First-principles data

Task: estimate the DFT-r2SCAN result for the (21$\bar{3}$1) face of TiNiSi (P$\bar{6}$2m, No. 189).
Answer: surface energy 2.4 J/m²

Task: estimate the DFT-r2SCAN result for the (201) face of BaCdSbCl (P4/nmm, No. 129).
Answer: surface energy 0.4 J/m²